First-principles data

GdBi$_2$O$_4$Br (#123), 155Gd Mössbauer spectroscopy by r2SCAN => gadolinium isomer shift δ$_{IS}$ (rel. to source in SmPd$_3$ matrix) 0.53 mm/s, Gd quadrupole interaction eQV_zz -2.77 mm/s, zz component of the Gd electric-field-gradient tensor in its principal axis system -6.28 ×10²¹ V/m², EFG asymmetry (Gd) 0.00
GdCu2Zn3 (P6/mmm), 155Gd Mössbauer spectrum by r2SCAN => gadolinium isomer shift δ$_{IS}$ (rel. to source in SmPd$_3$ matrix) 0.43 mm/s, Gd quadrupole interaction eQV_zz 2.68 mm/s, zz component of the Gd electric-field-gradient tensor in its principal axis system 6.10 ×10²¹ V/m², EFG asymmetry (Gd) 0.01
TlGdZnSe$_3$ (#63), 155Gd Mössbauer spectroscopy by r2SCAN+rVV10 => gadolinium isomer shift δ$_{IS}$ (rel. to source in SmPd$_3$ matrix) 0.52 mm/s, Gd quadrupole interaction eQV_zz 2.52 mm/s, zz component of the Gd electric-field-gradient tensor in its principal axis system 5.73 ×10²¹ V/m², EFG asymmetry (Gd) 0.15
huntite-type GdAl$_3$(BO$_3$)$_4$, 155Gd Mössbauer spectroscopy by r2SCAN => gadolinium isomer shift δ$_{IS}$ (rel. to source in SmPd$_3$ matrix) 0.54 mm/s, Gd quadrupole interaction eQV_zz -4.30 mm/s, zz component of the Gd electric-field-gradient tensor in its principal axis system -9.78 ×10²¹ V/m², EFG asymmetry (Gd) 0.00
Gd$_3$CmZr$_4$O$_{14}$ (#166), 155Gd Mössbauer spectroscopy by r2SCAN => gadolinium isomer shift δ$_{IS}$ (rel. to source in SmPd$_3$ matrix) 0.63 mm/s, Gd quadrupole interaction eQV_zz -9.21 mm/s, zz component of the Gd electric-field-gradient tensor in its principal axis system -20.9 ×10²¹ V/m², EFG asymmetry (Gd) 0.04
GdYRu2Si4 (Pm), 155Gd Mössbauer spectrum by r2SCAN => gadolinium isomer shift δ$_{IS}$ (rel. to source in SmPd$_3$ matrix) 0.58 mm/s, Gd quadrupole interaction eQV_zz 1.18 mm/s, zz component of the Gd electric-field-gradient tensor in its principal axis system 2.68 ×10²¹ V/m², EFG asymmetry (Gd) 0.16
GdNiC$_2$ (#38), 155Gd Mössbauer spectroscopy by r2SCAN => gadolinium isomer shift δ$_{IS}$ (rel. to source in SmPd$_3$ matrix) 0.54 mm/s, Gd quadrupole interaction eQV_zz 1.82 mm/s, zz component of the Gd electric-field-gradient tensor in its principal axis system 4.14 ×10²¹ V/m², EFG asymmetry (Gd) 0.68
Gd$_3$SiI$_3$ (#214), 155Gd Mössbauer spectroscopy by r2SCAN+rVV10 => gadolinium isomer shift δ$_{IS}$ (rel. to source in SmPd$_3$ matrix) 0.55 mm/s
GdBi$_2$O$_4$At (#123), 155Gd Mössbauer spectroscopy by r2SCAN => gadolinium isomer shift δ$_{IS}$ (rel. to source in SmPd$_3$ matrix) 0.54 mm/s, Gd quadrupole interaction eQV_zz -1.92 mm/s, zz component of the Gd electric-field-gradient tensor in its principal axis system -4.36 ×10²¹ V/m², EFG asymmetry (Gd) 0.00
Sr$_2$GdRuO$_6$ (#87), 155Gd Mössbauer spectroscopy by r2SCAN => gadolinium isomer shift δ$_{IS}$ (rel. to source in SmPd$_3$ matrix) 0.42 mm/s, Gd quadrupole interaction eQV_zz -0.19 mm/s, zz component of the Gd electric-field-gradient tensor in its principal axis system -0.42 ×10²¹ V/m², EFG asymmetry (Gd) 0.00
GdNi$_{12}$B$_6$ (#36), 155Gd Mössbauer spectroscopy by r2SCAN => gadolinium isomer shift δ$_{IS}$ (rel. to source in SmPd$_3$ matrix) 0.52 mm/s, Gd quadrupole interaction eQV_zz -2.13 mm/s, zz component of the Gd electric-field-gradient tensor in its principal axis system -4.85 ×10²¹ V/m², EFG asymmetry (Gd) 0.77
LaGdV$_2$O$_8$ (#119), 155Gd Mössbauer spectroscopy by r2SCAN => gadolinium isomer shift δ$_{IS}$ (rel. to source in SmPd$_3$ matrix) 0.63 mm/s, Gd quadrupole interaction eQV_zz 0.58 mm/s, zz component of the Gd electric-field-gradient tensor in its principal axis system 1.33 ×10²¹ V/m², EFG asymmetry (Gd) 0.00
GdPdHg (#189), 155Gd Mössbauer spectroscopy by r2SCAN => gadolinium isomer shift δ$_{IS}$ (rel. to source in SmPd$_3$ matrix) 0.31 mm/s, Gd quadrupole interaction eQV_zz -0.99 mm/s, zz component of the Gd electric-field-gradient tensor in its principal axis system -2.25 ×10²¹ V/m², EFG asymmetry (Gd) 0.33
GdPdIn (#189), 155Gd Mössbauer spectroscopy by r2SCAN => gadolinium isomer shift δ$_{IS}$ (rel. to source in SmPd$_3$ matrix) 0.35 mm/s, Gd quadrupole interaction eQV_zz 1.37 mm/s, zz component of the Gd electric-field-gradient tensor in its principal axis system 3.12 ×10²¹ V/m², EFG asymmetry (Gd) 0.65
GdCuTeS (#14), 155Gd Mössbauer spectroscopy by r2SCAN => gadolinium isomer shift δ$_{IS}$ (rel. to source in SmPd$_3$ matrix) 0.64 mm/s, Gd quadrupole interaction eQV_zz -4.41 mm/s, zz component of the Gd electric-field-gradient tensor in its principal axis system -10.0 ×10²¹ V/m², EFG asymmetry (Gd) 0.66
Gd2AsCl2 (P-3m1), 155Gd Mössbauer spectrum by r2SCAN+rVV10 => gadolinium isomer shift δ$_{IS}$ (rel. to source in SmPd$_3$ matrix) 0.62 mm/s, Gd quadrupole interaction eQV_zz 0.96 mm/s, zz component of the Gd electric-field-gradient tensor in its principal axis system 2.19 ×10²¹ V/m², EFG asymmetry (Gd) 0.00
GdMnCl$_6$ (#5), 155Gd Mössbauer spectroscopy by r2SCAN+rVV10 => gadolinium isomer shift δ$_{IS}$ (rel. to source in SmPd$_3$ matrix) 0.51 mm/s, Gd quadrupole interaction eQV_zz 3.53 mm/s, zz component of the Gd electric-field-gradient tensor in its principal axis system 8.02 ×10²¹ V/m², EFG asymmetry (Gd) 0.24
GdYB$_8$ (#65), 155Gd Mössbauer spectroscopy by r2SCAN => gadolinium isomer shift δ$_{IS}$ (rel. to source in SmPd$_3$ matrix) 0.65 mm/s, Gd quadrupole interaction eQV_zz 1.99 mm/s, zz component of the Gd electric-field-gradient tensor in its principal axis system 4.51 ×10²¹ V/m², EFG asymmetry (Gd) 1
fluorite-type GdH$_2$, 155Gd Mössbauer spectroscopy by r2SCAN => gadolinium isomer shift δ$_{IS}$ (rel. to source in SmPd$_3$ matrix) 0.52 mm/s, Gd quadrupole interaction eQV_zz 0.12 mm/s, zz component of the Gd electric-field-gradient tensor in its principal axis system 0.28 ×10²¹ V/m², EFG asymmetry (Gd) 0.00